formula & symmetry & system & theory & remark & surface energy [J/m2] \\
\hline
Ba2NiTeO6 & Fm-3m & (311) surface & r²SCAN+U & - & 1.16 \\
BaRh3Ge2 & P6/mmm & (10-10) surface & r²SCAN & - & 1.42 \\
RhIrSe3(10-11) surface & R3c & - & r²SCAN+rVV10 & - & 1.31 \\
In4AsP3(100) surface & P-43m & - & r²SCAN+rVV10 & - & 1.00 \\
ScAl3O6 & R3 & (2-1-16) surface & r²SCAN & - & 1.84 \\
Tl2NiTiO6(11-2) surface & P2_1/c & - & r²SCAN & - & 0.95 \\
CdZn2I6(12-1) surface & Pc & - & r²SCAN+rVV10 & perhaps lowered by a distortion & 0.19 \\
Co4Pt & I4/m & (101) surface & r²SCAN & - & 2.25 \\